Computed values

Task: estimate the DFT-PBEsol result for Rb4GeS4 (P-43m) (-4.5% biaxial strain in the (001) plane, other dimensions held).
Answer: strain energy 20.01 meV atom⁻¹ and average in-plane stress (σxx + σyy)/2 (tensile > 0) -2.574 GPa

Task: estimate the DFT-PBE result for Al₃GaN₄ (Pm, No. 6) (42% unlike-species pairs, Pm ordering).
Answer: energy measured from that of the Pmc21 ordering with an unlike-pair fraction of 42% 0.891 meV atom⁻¹

Task: estimate the DFT-PBE result for Al₂SeS (Pmn2₁, No. 31) (uniaxial strain ε = -1% along [001]) (remark: without LO-TO splitting).
Answer: top zone-centre optical mode 460 cm⁻¹

Q: What does PET-OMat-S (machine-learned potential) give for Ni₃Sb (Pm3̄m, No. 221)?
A: The minimum optical phonon frequency ω_min at the Γ point (imaginary modes negative) is 140.8 cm⁻¹.

Task: estimate the DFT (LDA) result for Cs₂Se (P6₃/mmc, No. 194).
Answer: average electron effective mass 0.25 m_e

Task: estimate the DFT-PBEsol result for ZnHgSe₂ (P6₃mc, No. 186) (remark: without LO-TO splitting).
Answer: top zone-centre optical mode 225 cm⁻¹

Q: What does rSCAN give for HfZrPb₂O₆ (Pmm2, No. 25) (biaxially strained by +2% in the (001) plane, cell otherwise fixed) (remark: doubtful)?
A: The reciprocal of the direction-averaged inverse hole effective mass is 0.664 m_e.

Q: What does LDA+U give for NiCO₃ (R3̄c, No. 167) (uniaxial strain ε = -1% along [112̄0])?
A: The net spin moment is 0.00 μB/atom.